r²SCAN+SOC predicts that B2 Fe2 Ni1 [P4/mbm, No. 127] has a local orbital moment on Fe for spin quantisation along the c axis of 0.043 Bohr magnetons, a local orbital moment on Ni for spin quantisation along the c axis of 0.028 Bohr magnetons, a local orbital moment on B for spin quantisation along the c axis of -0.001 Bohr magnetons, a m_orb(Fe) for M ∥ a of 0.033 Bohr magnetons and a m_orb(B) for M ∥ a of -0.002 Bohr magnetons. r2SCAN predicts that SiGe covered by a-TiO₂ (remark: a learned potential made the glass; this method failed its lab check) has a density of the dielectric of 3.211 g/cm³ and a high-frequency dielectric constant of the insulator of 4.547. r2SCAN predicts that Al1 Ho1 Pt1 [Pnma, No. 62] has a Pt-site V_zz of 33.5 ×10²¹ V/m² and an electric field gradient asymmetry η at the platinum nucleus of 0.51. r²SCAN+SOC predicts that TiMnRu2 [Fm-3m] has a magnetic anisotropy constant K of 0.68 MJ/m³ and a magnetocrystalline anisotropy energy of 0.24 meV per magnetic atom. HSE06+SOC predicts that Mo3 S4 Se4 W1 [P3m1, No. 156] has a Seebeck coefficient along c at zero doping and T = 600 K of 985 uV/K and a Seebeck coefficient along c at zero doping and T = 900 K of 720 uV/K. r²SCAN+SOC gives Si1 Te1 Zr1 [P4/nmm, No. 129] (remark: The undoped crystal's own electrons and holes change the coefficient by 10 μV/K or more up to 10²¹ per cm³ at 300 K, up to 10²¹ at 600 K and up to 10²¹ at 900 K, and the second set's often at heavier doping and lower temperature too. Those values, of which some even have their sign reversed, hang on the overlap, and on giving electrons and holes the same relaxation time. r2SCAN can close a real gap. HSE06 gives these bands no gap) an intrinsic Seebeck coefficient at 300 K of -4 uV/K and an intrinsic Seebeck coefficient at 600 K of -8 uV/K. r2SCAN gives CsIrZnH6 [P312] an Ir-site V_zz of 2.67 ×10²¹ V/m² and an electric field gradient asymmetry η at the iridium nucleus of 0.00. GW (G0W0@HSE06) gives Cd1 In4 Sb4 Se1 [R3m, No. 160] a calculated min. direct gap of 0.35 eV.